MACE-MPA-0+D3(BJ) (machine-learned potential) run on ordered AlTe₀.₂₅Se₀.₅S₀.₂₅ in P3m1 finished: average volume per atom = 25 Å3/atom
DFT-PBEsol run on ordered Ge₀.₇₅Sn₀.₂₅O₂ in C2/m finished: average volume per atom = 10 Å3/atom